Simulation summary

[r²SCAN+rVV10] clean (110) surface of InSb, reaction Al(CH3)3(g) → Al(CH3)2* + CH3* (dissociative adsorption; Al(CH3)2 goes to the Sb atom and CH3 to the In atom) at two bonded surface atoms (bare In and bare Sb), 1.80 nm² slab cell: Bader charge on the reacting Sb atom in the transition state = -1.02 e, Bader charge on the reacting In atom in the transition state = 0.70 e, Bader charge on the reacting Al atom in the transition state = 2.23 e, Bader charge on the reacting C atom in the transition state = -0.43 e
[r²SCAN+rVV10] otherwise clean GaSb(110), reaction Ga(CH3)2* → GaCH3* + CH3* (decomposition of an adsorbed fragment; the group's CH3 moves to a surface Ga atom that is three or more bonds from its site, and its Ga atom bonds to a surface Sb atom that is two bonds from its site) at two bonded surface atoms (Ga-CH3 and Sb-Ga(CH3)2), 1.58 nm² cell: Bader charge on the reacting Sb atom in the transition state = -0.37 e, Bader charge on the reacting C atom in the transition state = -0.39 e